## Au$_{2}$TeS$_{3}$ [Cc, No. 9]
DFT (PBEsol) results
remark: doubtful
directionally averaged hole effective mass (harmonic mean): 0.641 m_e

## Ti$_{4}$MoWC$_{4}$ [Pm, No. 6]
SevenNet-l3i5 (machine-learned potential) results
aggregate shear-wave velocity V$_{S}$: 3.671 km/s
Debye temperature from elastic wave velocities: 533.8 K

## KPtO$_{6}$I [P312, No. 149], under biaxial strain of +0.75% in the (11$\bar{2}$0) plane
DFT (PBEsol) results
lowest zone-center optical phonon frequency (negative if imaginary): 97.20 1/cm
mean electronic dielectric constant ε$_{∞}$: 4.244
polarization-averaged long-wavelength refractive index: 2.060

## VNb$_{3}$C$_{2}$N$_{2}$ [P4/mmm, No. 123]
PET-OMat-S (machine-learned potential) results
incompressibility: 285 GPa

## PbHg$_{4}$Se$_{4}$Te [I$\bar{4}$m2, No. 119]
DFT (PBEsol) results
atomic volume: 31.8 Å³/atom

## CsLiTeBr$_{5}$Cl [P1, No. 1]
DFT (r2SCAN) results
CBM effective mass: 1.88 m_e

## CaPtGe [Imm2]
hybrid DFT (HSE06) results
calculated bandgap: 0.00 eV

## In$_{5}$N$_{2}$P$_{2}$Sb [R3m, No. 160]
DFT (r2SCAN) results
remark: without LO-TO splitting
highest-frequency Γ mode without LO–TO splitting: 536 1/cm

## Na$_{2}$CuPS$_{4}$ [I$\bar{4}$2m, No. 121]
mBJ results
directionally averaged hole effective mass (harmonic mean): 3.673 m_e

## ScInSSe [R3m]
optB88-vdW results
remark: doubtful: the gap is so narrow that the bands may be inverted
CBM effective mass: 0.41 m_e

## Mg$_{3}$ZnO$_{4}$ [C2/m, No. 12], at p = 1.5 GPa
DFT (PBEsol) results
atomic volume: 9.3 Å³/atom

## NaRhSe2 [P-3m1]
hybrid DFT (HSE06) results
calculated bandgap: 1.62 eV